{"formula": "cubic Zn3Zr", "sg": "Fm-3m, #225", "xc": "PET-MAD-S 1.6 (machine-learned potential)", "formation enthalpy [eV per atom]": -0.22}
{"formula": "tetragonal Cd3S2Se", "sg": "I-4m2, #119", "xc": "PBEsol", "formation enthalpy [eV per atom]": -0.60}
{"formula": "β-Li3PO4", "sg": "Pmn21", "xc": "PBEsol+D3(BJ)", "calculated direct band gap [eV]": 6.070, "measured": "Li3PO4 (γ, Pnma): band gap 8.0 eV (single crystal)"}
{"formula": "TaNb2N3", "sg": "Immm", "case": "at 2 GPa", "xc": "r2SCAN", "atomic volume [Å³/atom]": 10.7}
{"formula": "HfSe2", "case": "sheet", "xc": "r2SCAN", "ionisation energy [eV]": 5.94}
{"formula": "α-GaLiO2", "sg": "R-3m, #166", "case": "uniaxially strained by -1.2% along [11-20]", "xc": "PBEsol", "remark": "without LO-TO splitting", "highest phonon wavenumber at q = 0 (without LO–TO splitting) [cm-1]": 569}
{"formula": "cubic GaMo4Te8", "sg": "F-43m, #216", "case": "biaxially strained by +2% in the (001) plane", "xc": "PBEsol", "highest spin moment of any atom [μB]": 0.183}
{"formula": "orthorhombic AlGaNP", "sg": "Pmm2, #25", "xc": "PW91", "remark": "doubtful", "DOS near EF (about ±0.2 eV) [states/eV per atom]": 0.034}
{"formula": "Hf2S3Se", "case": "sheet", "xc": "PBEsol", "ionisation energy [eV]": 5.93}
{"formula": "Eu2ZnO3", "sg": "C2/c", "xc": "PBE+U", "unit-cell edge length a [Å]": 5.762, "b-axis length [Å]": 10.97, "lattice parameter c [Å]": 11.92, "conventional unit-cell parameter β [degrees]": 93.80}
{"formula": "cubic Ga4N3P", "sg": "P-43m, #215", "case": "pressure: 5 GPa", "xc": "LDA", "atomic volume [Å³/atom]": 12.6}
{"formula": "tetragonal Hf11MgSi8", "sg": "P4/m, #83", "xc": "PET-OMat-S (machine-learned potential)", "formation enthalpy [eV per atom]": -0.74}
{"formula": "Mn3Co3Sn2", "sg": "P-4m2", "xc": "PET-OMat-S (machine-learned potential)", "atomic volume [Å³/atom]": 14.0}
{"formula": "rhombohedral InN7Sc6", "sg": "R-3m, #166", "case": "under uniaxial strain of +2.25% in the [11-20] direction, other dimensions fixed", "xc": "PBE", "E_strain [meV/atom]": 6.739, "longitudinal stress in uniaxial tension (+) or compression (−) [GPa]": 8.277}
{"formula": "tetragonal CaO7Sr2Ti2", "sg": "I4mm, #107", "xc": "vdW-DF-C09", "remark": "doubtful: it includes the strain energy of another functional's geometry", "formation enthalpy [eV per atom]": -3.52}
{"formula": "trigonal S4SnV", "sg": "P-3m1, #164", "case": "uniaxially strained by +1% along [1-100]", "xc": "PBE+D3(BJ)", "unit-cell edge length a [Å]": 3.497, "lattice parameter c [Å]": 11.22, "mass per unit volume [g cm⁻³]": 4.187, "mean nearest-neighbor separation [Å]": 2.470, "shortest center-to-vertex distance in the S coordination polyhedron [Å]": 2.407, "distance from sulfur to the furthest atom in its first coordination sphere [Å]": 2.540}